## tin [Ia-3]
r²SCAN results
smallest principal plasma frequency: 2.08 eV
largest principal plasma frequency: 2.08 eV
√⟨v_F²⟩: 5.62 10⁵ m/s
bulk resistivity times mean free path, ρ_0λ: 67.7 10⁻¹⁶ Ω m²
resistivity–mean free path product along the most favorable axis: 67.7 10⁻¹⁶ Ω m²
resistivity times electron mean free path along the axis where the product is largest: 67.7 10⁻¹⁶ Ω m²

## rock-salt yttrium antimonide [Fm-3m]
r2SCAN+rVV10 results
smallest principal plasma frequency: 2.24 eV
largest principal plasma frequency: 2.24 eV
√⟨v_F²⟩: 7.21 10⁵ m/s
bulk resistivity times mean free path, ρ_0λ: 71.7 10⁻¹⁶ Ω m²
resistivity–mean free path product along the most favorable axis: 71.7 10⁻¹⁶ Ω m²
resistivity times electron mean free path along the axis where the product is largest: 71.7 10⁻¹⁶ Ω m²

## TaBS [P-3m1]
r2SCAN+rVV10 results
smallest principal plasma frequency: 0.64 eV
largest principal plasma frequency: 3.62 eV
√⟨v_F²⟩: 5.41 10⁵ m/s
bulk resistivity times mean free path, ρ_0λ: 35.6 10⁻¹⁶ Ω m²
resistivity–mean free path product along the most favorable axis: 24.1 10⁻¹⁶ Ω m²
resistivity times electron mean free path along the axis where the product is largest: 915.6 10⁻¹⁶ Ω m²

## La1 Rh1 Si1 [P4/nmm]
r2SCAN+rVV10 results
smallest principal plasma frequency: 2.78 eV
largest principal plasma frequency: 3.19 eV
√⟨v_F²⟩: 3.36 10⁵ m/s
bulk resistivity times mean free path, ρ_0λ: 22.0 10⁻¹⁶ Ω m²
resistivity–mean free path product along the most favorable axis: 20.6 10⁻¹⁶ Ω m²
resistivity times electron mean free path along the axis where the product is largest: 22.8 10⁻¹⁶ Ω m²

## YRhGe [Pnma]
r²SCAN results
smallest principal plasma frequency: 2.58 eV
largest principal plasma frequency: 3.50 eV
√⟨v_F²⟩: 4.14 10⁵ m/s
bulk resistivity times mean free path, ρ_0λ: 22.9 10⁻¹⁶ Ω m²
resistivity–mean free path product along the most favorable axis: 16.8 10⁻¹⁶ Ω m²
resistivity times electron mean free path along the axis where the product is largest: 29.3 10⁻¹⁶ Ω m²

## Hg1 Se1 Ta8 [P4/nmm]
r2SCAN+rVV10 results
smallest principal plasma frequency: 1.10 eV
largest principal plasma frequency: 4.81 eV
√⟨v_F²⟩: 3.61 10⁵ m/s
bulk resistivity times mean free path, ρ_0λ: 12.3 10⁻¹⁶ Ω m²
resistivity–mean free path product along the most favorable axis: 8.5 10⁻¹⁶ Ω m²
resistivity times electron mean free path along the axis where the product is largest: 114.1 10⁻¹⁶ Ω m²

## LiY4RhSi4 [P21/m]
r²SCAN results
smallest principal plasma frequency: 0.98 eV
largest principal plasma frequency: 1.93 eV
√⟨v_F²⟩: 2.20 10⁵ m/s
bulk resistivity times mean free path, ρ_0λ: 59.6 10⁻¹⁶ Ω m²
resistivity–mean free path product along the most favorable axis: 32.7 10⁻¹⁶ Ω m²
resistivity times electron mean free path along the axis where the product is largest: 110.5 10⁻¹⁶ Ω m²

## Ta5 Te2 W1 [P4mm]
r2SCAN+rVV10 results
smallest principal plasma frequency: 1.06 eV
largest principal plasma frequency: 3.13 eV
√⟨v_F²⟩: 3.30 10⁵ m/s
bulk resistivity times mean free path, ρ_0λ: 27.3 10⁻¹⁶ Ω m²
resistivity–mean free path product along the most favorable axis: 19.6 10⁻¹⁶ Ω m²
resistivity times electron mean free path along the axis where the product is largest: 127.8 10⁻¹⁶ Ω m²